## GdCuHg16Be2Se20 (P-4), (100) surface
r2SCAN+rVV10 results
surface energy per unit area: 0.41 J m⁻²